[DFT-LDA] polar orthorhombic (Pca21) ZrO2 with Tm on 12.5% of the cation sites and compensating vacancies on 3.12% of the O sites, stress-free, one quasi-random Zr28Tm4O62 cell (remark: not checked against measurements; the polar phase is strongly distorted): average high-frequency dielectric constant ε∞ = 5.32
[r2SCAN+rVV10] m-ZrO2 (space group P21/c) with substitutional Gd at 3.12% and Sc at 3.12% of cation sites plus charge-compensating vacancies at 1.56% of O sites, relaxed lattice parameters and positions (zero stress), one Zr30GdScO63 SQS, no configurational averaging (remark: not checked against measurements): average high-frequency dielectric constant ε∞ = 4.83
[DFT (PBEsol)] tetragonal (P42/nmc) Hf0.5Zr0.5O2 with Y on 6.25% of the cation sites and compensating vacancies on 1.56% of the O sites, clamped to the polar phase's (001) plane at 0% biaxial strain, in its own lowest orientation, one quasi-random Hf15Zr15Y2O63 cell (remark: not checked against measurements; the tetragonal cell is distorted, and is tetragonal only on average): average high-frequency dielectric constant ε∞ = 5.25
[r2SCAN+rVV10] tetragonal (P42/nmc) Hf0.5Zr0.5O2 with Ca on 3.12% of the cation sites and compensating vacancies on 1.56% of the O sites, clamped to the polar phase's (111) plane at -1% biaxial strain, in its own lowest orientation, one quasi-random Zr16Hf15CaO63 cell (remark: not checked against measurements; the tetragonal cell is distorted, and is tetragonal only on average): average high-frequency dielectric constant ε∞ = 4.86
[DFT (r2SCAN)] tetragonal (P42/nmc) ZrO2 with Co on 3.12% of the cation sites and compensating vacancies on 1.56% of the O sites, stress-free, one quasi-random Zr31CoO63 cell (remark: not checked against measurements): average high-frequency dielectric constant ε∞ = 5.06
[hybrid DFT (HSE06)] C-doped polar orthorhombic ZrO2 (Pca2₁) with C on 3.12% of cation sites, relaxed lattice parameters and positions (zero stress), one Zr31CO64 SQS, no configurational averaging (remark: not checked against measurements): average high-frequency dielectric constant ε∞ = 4.61
[hybrid DFT (HSE06)] tetragonal P42/nmc phase of ZrO2 with La (3.12% of cation sites) and Gd (3.12% of cation sites), charge-balanced by vacancies on 1.56% of the O sublattice, relaxed lattice parameters and positions (zero stress), one Zr30LaGdO63 SQS, no configurational averaging (remark: not checked against measurements): average high-frequency dielectric constant ε∞ = 4.67
[DFT-LDA] tetragonal P42/nmc Hf0.5Zr0.5O2 with Al substituting 12.5% of the cation sites and F substituting 6.25% of the anion sites, relaxed lattice parameters and positions (zero stress), one Hf14Zr14Al4O60F4 SQS, no configurational averaging (remark: not checked against measurements; the tetragonal cell is distorted, and is tetragonal only on average): average high-frequency dielectric constant ε∞ = 4.99
[DFT (PBEsol)] tetragonal P42/nmc Hf0.5Zr0.5O2 with La substituting 6.25% of the cation sites and charge-compensating vacancies on 1.56% of the O sites, film constrained in plane to the (111) net of the polar phase, biaxially strained by -1%, own lowest-energy orientation, alloy modeled by one Hf15Zr15La2O63 SQS (remark: not checked against measurements; the tetragonal cell is distorted, and is tetragonal only on average): average high-frequency dielectric constant ε∞ = 5.28
[DFT-LDA] tetragonal P42/nmc ZrO2 with La substituting 18.8% of the cation sites and charge-compensating vacancies on 4.69% of the O sites, relaxed lattice parameters and positions (zero stress), one Zr26La6O61 SQS, no configurational averaging (remark: not checked against measurements; the tetragonal cell is distorted, and is tetragonal only on average; nearer to cubic than to tetragonal): average high-frequency dielectric constant ε∞ = 5.36
[DFT (r2SCAN)] t-phase HfO2 (space group P42/nmc) with 6.25 cation% Gd and 6.25 cation% Nb, relaxed lattice parameters and positions (zero stress), one Hf28Gd2Nb2O64 SQS, no configurational averaging (remark: not checked against measurements; the tetragonal cell is distorted, and is tetragonal only on average): average high-frequency dielectric constant ε∞ = 4.78
[DFT (r2SCAN)] ZrO2:Mg,Mo (3.12 and 3.12 cat%, respectively) in the monoclinic P21/c phase, relaxed lattice parameters and positions (zero stress), one Zr30MgMoO64 SQS, no configurational averaging (remark: not checked against measurements): average high-frequency dielectric constant ε∞ = 4.93
[DFT-LDA] m-Hf0.5Zr0.5O2 (space group P21/c) with substitutional Al at 6.25% and Ce at 3.12% of cation sites plus charge-compensating vacancies at 1.56% of O sites, relaxed lattice parameters and positions (zero stress), one Zr15Hf14Al2CeO63 SQS, no configurational averaging (remark: not checked against measurements): average high-frequency dielectric constant ε∞ = 5.14
[DFT (PBEsol)] Sn-doped t-Hf0.5Zr0.5O2 (P42/nmc, 6.25% Sn on cation sites), film constrained in plane to the (001) net of the polar phase, biaxially strained by -2%, own lowest-energy orientation, alloy modeled by one Hf15Zr15Sn2O64 SQS (remark: not checked against measurements; the tetragonal cell is distorted, and is tetragonal only on average): average high-frequency dielectric constant ε∞ = 5.28
[DFT-LDA] vacancy-compensated monoclinic P21/c HfO2 (6.25 cation% Sr, 3.12% of O sites vacant) with the dopants in successively filled adjacent cation layers perpendicular to [010] of the polar phase, Hf30Sr2O62 cell at its equilibrium lattice parameters (remark: not checked against measurements): average high-frequency dielectric constant ε∞ = 4.86
[hybrid DFT (HSE06)] ZrO2:Al,Ta (3.12 and 3.12 cat%, respectively) in the monoclinic P21/c phase, relaxed lattice parameters and positions (zero stress), one Zr30AlTaO64 SQS, no configurational averaging (remark: not checked against measurements): average high-frequency dielectric constant ε∞ = 4.50
[hybrid DFT (HSE06)] tetragonal (P42/nmc) HfO2 with Cr on 6.25% of the cation sites and compensating vacancies on 1.56% of the O sites, stress-free, one quasi-random Hf30Cr2O63 cell (remark: not checked against measurements; the tetragonal cell is distorted, and is tetragonal only on average): average high-frequency dielectric constant ε∞ = 4.38
[DFT-LDA] tetragonal P42/nmc Hf0.5Zr0.5O2 with Y substituting 3.12% of the cation sites and H substituting 1.56% of the anion sites, relaxed lattice parameters and positions (zero stress), one Zr16Hf15YO63H SQS, no configurational averaging (remark: not checked against measurements): average high-frequency dielectric constant ε∞ = 5.40
[DFT (r2SCAN)] monoclinic (P21/c) ZrO2 with Y on 6.25% of the cation sites, Sc on 6.25% of the cation sites and compensating vacancies on 3.12% of the O sites, stress-free, one quasi-random Zr28Y2Sc2O62 cell (remark: not checked against measurements): average high-frequency dielectric constant ε∞ = 4.70
[r2SCAN+rVV10] polar Pca2₁ ZrO2 with cation-site Gd and anion-site F fractions of 12.5% and 6.25% respectively, relaxed lattice parameters and positions (zero stress), one Zr28Gd4O60F4 SQS, no configurational averaging (remark: not checked against measurements): average high-frequency dielectric constant ε∞ = 4.82
[r2SCAN+rVV10] tetragonal (P42/nmc) Hf0.5Zr0.5O2 with uncompensated vacancies on 1.56% of the O sites, clamped to the polar phase's (001) plane at -2% biaxial strain, in its own lowest orientation, one quasi-random Hf16Zr16O63 cell (remark: not checked against measurements): average high-frequency dielectric constant ε∞ = 5.12
[DFT-LDA] Er-substituted polar orthorhombic Hf0.5Zr0.5O2 with Er on 12.5% of cation sites and 3.12% of the O sites vacant to compensate it, relaxed lattice parameters and positions (zero stress), one Hf14Zr14Er4O62 SQS, no configurational averaging (remark: not checked against measurements): average high-frequency dielectric constant ε∞ = 5.16
[r2SCAN+rVV10] tetragonal (P42/nmc) ZrO2 with Gd on 6.25% of the cation sites and Ta on 6.25% of the cation sites, stress-free, one quasi-random Zr28Gd2Ta2O64 cell (remark: not checked against measurements): average high-frequency dielectric constant ε∞ = 5.08
[DFT-LDA] tetragonal (P42/nmc) ZrO2 with Al on 12.5% of the cation sites and compensating vacancies on 3.12% of the O sites, with the dopants filling adjacent cation planes in turn, normal to the polar phase's b axis, stress-free, Zr28Al4O62 cell (remark: not checked against measurements): average high-frequency dielectric constant ε∞ = 5.28